crystal & case & theory & remark & isotropic ²⁷Al hyperfine coupling a [MHz] & axial ²⁷Al hyperfine coupling b (A∥ = a + 2b) [MHz] \\
\hline
hafnon (HfSiO4) & (Ti_Hf–Al_Si) defect complex, charge +2, spin 3/2, about C1 symmetry, nucleus: Al with 4 O at 1.69 to 1.81 Å, part of the defect, 1.81 Å from the atom with the most spin & PBEsol on HSE06 geometries & the isotropic part lacks core polarization & -11.8 & -0.32 \\